## low-density amorphous InGaZnO4 (4.75 g/cm³), Ga atom (bonded to 4 O at 1.80 to 1.90 Å), defect-free, melt-quenched sample 2
DFT-r2SCAN results
remark: such values missed their lab check; a learned potential made the glass
C_Q(⁷¹Ga): 20.0 MHz
EFG tensor asymmetry: 0.69